DFT results

Formula & Symmetry & System & Method & Remark & ¹⁷O NQCC [MHz] & N↑ − N↓ in the atom's Voronoi cell [electrons] \\
\hline
monoclinic hafnium dioxide & No. 14 & substitutional W on the Hf site (W_Hf), charge 0, spin 1, about C1 symmetry, nucleus: O with 1 W at 2.14 Å and 3 Hf at 2.16 to 2.24 Å, 2.14 Å from the atom with the most spin & r2SCAN on HSE06 geometries & - & -1.89 & 0.065 \\
low quartz (silicon dioxide) & - & H–B complex (H_i–B_Si), charge +1, spin 1/2, about C1 symmetry, nucleus: O with 1 B at 1.48 Å and 1 Si at 1.71 Å, with the most spin & r2SCAN on HSE06 geometries & HSE06, which gave the structure, may spread the hole too far & 8.43 & 0.503 \\
theta-aluminium oxide & - & Al vacancy (V_Al), charge +2, spin 3/2, on the Al site with 4 O at a mean 1.77 Å, about C1 symmetry, nucleus: O with 3 Al at 1.80 to 1.96 Å, 2.98 Å from the atom with the most spin & r2SCAN on HSE06 geometries & a lower, rearranged state exists; the state is in doubt; the ground state is unsure & -6.16 & 0.464 \\